## 3C-SiC [F-43m]
LDA (VWN) results
hole mass (harmonic mean over directions): 0.499 m_e
experiment: hole mass 0.45 m_e (3C)